DFT results

Calculations on Si randomly substituted for Ir in iridium monosilicide in Pnma (12.0 defects per 100 lattice sites, i.e. 24% of the Ir sublattice) with DFT (PBEsol) (remark: part may come from the host's own distortion; a cell changed shape, which a film might not allow) yield a root-mean-square displacement of atoms from their ideal lattice positions of 0.30 Å and a largest principal strain against the perfect crystal at equal volume (in any cell, uncertain by up to 2 points) of 12.0 %.